First-principles data

* Y3SbS [Cmcm]: r²SCAN+rVV10 volume dependence of the magnetic moment, ∂ln m/∂ln V 3.14, bulk modulus B 75.5 GPa